Calculations on Ti2ZrSnO8 in I-4 with GGA-PBEsol yield a volume of 10.6 Å³ per atom.
Calculations on MgHg2SnO5 in P3m1 with PBE+D3(BJ) yield a near-Fermi-level density of states (DOS, window half-width ≈ 0.2 eV) of 0.481 states/eV per atom.
With GGA-PBE, we obtain for TiW in Pm-3m (+1% biaxial strain in the (001) plane) (remark: without LO-TO splitting) a top zone-centre optical mode of 239 cm^-1.
Calculations on CuAu-ordered GaAlN2 in P-4m2 (+1.5% [001] uniaxial strain) with revTPSS yield a volume of 11.1 Å³ per atom.
Calculations on alpha-SnCN2H5I3 in Amm2 (-1.5% uniaxial strain along [010]) with r²SCAN yield a hole effective mass mh* harmonically averaged over directions of 0.119 m_0, a total energy per atom referenced to zero strain of 0.302 meV per atom and a uniaxial stress (tension positive) of -0.014 GPa.
With r²SCAN, we obtain for Si8C5Ge3 in Pm a lattice constant a of 6.527 Å, a b of 2.977 Å, a cell parameter along the c axis of 11.25 Å, a density of 3.881 g/cm3, an average distance from each atom to its closest neighbor of 1.911 Å and a β angle of the conventional unit cell of 100.5 degrees.
With PET-MAD-S 1.6 (machine-learned potential), we obtain for TiWN in P31m (+2.4% (0001) biaxial strain, out-of-plane dimension fixed) a total energy per atom referenced to zero strain of 23.57 meV per atom and a direction-averaged in-plane stress σip (positive for tension) of 12.97 GPa.
With SevenNet-0 (machine-learned potential), we obtain for Ba2TaSnO6 in P4/mmm (+3% biaxial strain in the (001) plane) a total energy per atom referenced to zero strain of 22.52 meV per atom and a direction-averaged in-plane stress σip (positive for tension) of 7.894 GPa.
With SevenNet-0 (machine-learned potential), we obtain for Sr2ZrTiO6 in P4mm an E_f of -3.19 eV/atom.
Calculations on Bi2O2Te in R3m with PW91 yield a calculated minimum direct band gap of 0.470 eV.
Calculations on Cs4Cl3Br in Pmmm with GGA-PBE yield an E_f of -2.17 eV/atom.
With r²SCAN+rVV10, we obtain for PtO8ICl in R3 a density of 5.140 g/cm3, an average distance from each atom to its closest neighbor of 1.688 Å, a lattice constant a of 4.994 Å, a cell parameter along the c axis of 21.79 Å and a ⟨dNN⟩ (Pt site, 6-fold coordination) of 2.082 Å.
With vdW-DF-cx, we obtain for β-GaSe in P63/mmc ((0001) plane strained biaxially by -0.8%) a frequency of the lowest Γ-point optical mode (negative values denote imaginary frequencies) of 10.88 cm^-1.
Calculations on Mn2BiCl in P3m1 (at 6 gigapascals) with revPBE yield a magnetization M of 0.00 μB/atom.
Calculations on CuVOTe in P4/nmm ((001) plane strained biaxially by +0.5%) with GGA-PBE yield a near-Fermi-level density of states (DOS, window half-width ≈ 0.2 eV) of 0.483 states/eV per atom, a spin polarisation near the Fermi level of 75.95 % and a maximum site-projected spin moment of 1.948 Bohr magnetons.
Calculations on an isolated sheet of Bi2Sb2SeTe5 with GGA-PBEsol (remark: doubtful) yield a CBM depth below vacuum of 4.52 eV.